## low-cristobalite SiO2(101) (single-silanol coverage: 4.9 nm⁻²), band of the bend of OH bonded to Si (mixed with the bend of CH bonded to two C and Ru; 2 modes per cell) at the reacting site after the step O-H* + Ru(EtCp)(dmpd) → O-Ru(EtCp)* + Hdmpd (dmpd = 2,4-dimethylpentadienyl), 1.6 nm² supercell
rev-vdW-DF2 results
remark: not checked against measurements; the product may have lower forms
infrared intensity (per cell, field normal to the surface): 28 km/mol

## amorphous mixed oxide of indium, gallium and zinc in the atomic proportions 1:4:1, O atom (bonded to 1 In and 2 Ga at 1.84 to 2.07 Å), quenched sample no. 1, free of defects
LAK on r²SCAN geometries results
remark: such values missed their lab check; a learned potential made the glass
quadrupole coupling C_Q of ¹⁷O: 4.53 MHz

## clean Ru(0001) surface, reaction Ru(chd)(CO)3 → Ru(chd)(CO)3* (between the inhibitors; Ru(chd)(CO)3 = tricarbonyl(1,3-cyclohexadiene)ruthenium) at a full inhibitor layer of bis(dimethylamino)dimethylsilane (bound by SiMe2(NMe2)2 → SiC6H17N2* + ½ H2; 1.9 per nm²), 1.57 nm² slab cell, gas phase at 10 Pa
transition-state theory on rev-vdW-DF2//r²SCAN+rVV10 results
remark: not checked against measurements; from a constrained structure, not a true saddle; the inhibitors move aside, over an unknown barrier; the top may be a constrained point on the way into the layer; with estimated vibrations
log10 of the net rate per site in s⁻¹, ignoring competing reactions (150 °C): -10.7
log10 of the net rate per site in s⁻¹, ignoring competing reactions (250 °C): -9.1
log10 of the net rate per site in s⁻¹, ignoring competing reactions (350 °C): -7.9

## amorphous Al2O3 with 7.2 OH per nm², C atom (bonded to 3 H and C) of intact adsorbed EtCOOH, coverage 0.90 per nm²
r²SCAN on r²SCAN+rVV10 geometries results
remark: one small patch, and a learned potential made the glass; the surface is metastable, as it has a lower form
Bader charge of C (ground state): 0.07 e
Bader charge of C (with the core hole, counting its charge): -1.10 e
adsorbate's gain of Bader electrons with the core hole (which overstates the charge transfer): 0.06

## InGaZnO4 in the amorphous phase, H atom (of a hydroxyl; nearest O at 0.986 and 1.80 Å; its O has Zn at 1.93 Å (which has 4 O), In at 2.08 Å (6 O)) at interstitial H (charge +1; as a hydroxyl; nearest metals Zn at 2.5 Å, In at 2.6 Å, Ga at 3.0 Å, In at 3.0 Å and In at 3.2 Å)
LAK on r²SCAN geometries results
remark: such values missed their lab check, which had only other elements; a learned potential made the glass; includes a lasting rearrangement of the glass
quadrupole coupling C_Q of ²H: 0.229 MHz
field-gradient asymmetry η: 0.09

## AlNi (Pm-3m), free-standing 3.06 nm thick (111) film, 37-atomic-layer slab, Al termination on both surfaces, 300 K, current ∥ [10-1]
PBEsol on rescaled r²SCAN geometries results
remark: not checked against measurements
ballistic conductance per width (Fermi level shifted by -0.2 eV): 29.0 G₀/nm
ballistic conductance per width (Fermi level shifted by -0.1 eV): 26.8 G₀/nm
ballistic conductance per width (Fermi level shifted by +0.1 eV): 27.8 G₀/nm
ballistic conductance per width (Fermi level shifted by +0.2 eV): 27.1 G₀/nm

## amorphous mixed oxide of indium, gallium and zinc in the atomic proportions 2:1:1, H atom (neighbours Zn at 1.61 Å (which has 3 O), Zn at 1.73 Å (3 O); nearest O at 2.55 and 2.75 Å) at interstitial H (charge -1; as H on metal; nearest metals Zn at 1.6 Å, Zn at 1.7 Å, In at 2.6 Å, Ga at 2.9 Å and Zn at 3.2 Å)
HSE06 on r²SCAN geometries results
remark: such values missed their lab check, which had only other elements; a learned potential made the glass; usually not the lowest form at this charge; includes a lasting rearrangement of the glass
quadrupole coupling C_Q of ²H: 0.059 MHz
field-gradient asymmetry η: 0.68

## gas-phase reaction In(iPr-amd)3 + H2O → In(OH)(iPr-amd)2 + HiPr-amd, iPr-amd: N,N'-diisopropylacetamidinato
ωB97M(2)//PBE0-D3(BJ) results
remark: not checked against measurements
reaction enthalpy at 298 K: 49.1 kJ/mol